Calculations on a C atom (bonded to 3 F and C; one of 2 alike) of intact adsorbed hexafluoroacetylacetone (enol) on clean InP(110) (surface coverage 0.68 nm⁻²) with r2SCAN ΔSCF on r2SCAN+rVV10 geometries (remark: not checked against measurements) yield an initial-state part of the C 1s shift (relative to C bonded to 3 F and C in gaseous Hhfac, a mean over 2 such atoms) of -0.69 eV.
Calculations on a C atom (in C5H7O2, which has no bond to the surface; bonded to O and 2 C; one of 2 alike) of reacted acetylacetone (enol) (split into C5H7O2 (with no bond to the surface) and H (on O)) on hydroxylated MgO(111) surface with 13.1 bridging OH groups per nm² (surface coverage 1.09 nm⁻²) with r2SCAN ΔSCF on r2SCAN+rVV10 geometries (remark: not checked against measurements; other products may be lower) yield an initial-state part of the C 1s shift (relative to C bonded to O and 2 C in gaseous Hacac, C-O 1.25 Å, C-C 1.43 to 1.50 Å) of -1.69 eV.